First-principles data

1. LiSrAs (space group Pnma, No. 62): r2SCAN C44 42.5 GPa, C55 30.9 GPa, C66 39.5 GPa
2. YAuO$_3$ (space group P2$_1$/m, No. 11): r2SCAN C46 5.4 GPa
3. La$_6$BiSb$_5$ (space group C2/m, No. 12): r2SCAN+rVV10 C44 48.0 GPa, C55 47.8 GPa, C66 34.3 GPa, C15 -19.0 GPa, C25 19.0 GPa, C35 0.0 GPa
4. Sr$_6$PdAu$_5$ (space group Cmmm, No. 65): r2SCAN C44 18.9 GPa, C55 19.2 GPa, C66 20.5 GPa